Simulation summary

Crystal & Space group & Case & Method & Remark & net μ$_{spin}$ per cell [Bohr magnetons] & Largest single-site spin moment (m$_{max}$) [Bohr magnetons] \\
\hline
orthorhombic CN & Pnnm & point defect Be$_{N}$, dopant: Be, 6.25% & r²SCAN & - & 1 & 0.191 \\
delafossite ScCuO2 & R-3m & Ag substituting for Sc, 14.3% Ag & r²SCAN & - & 2 & 0.445 \\
YScO3 & R3 & neutral Sc vacancy (site 2 of 2), 30-atom cell & TASK & - & 3 & 0.799 \\
monoclinic Cd$_{5}$S$_{3}$Se$_{2}$ & Cm & point defect P$_{S}$ (site 1 of 2), sublattice concentration 1/9 & DFT-LDA & doubtful & 0.174 & 0.053 \\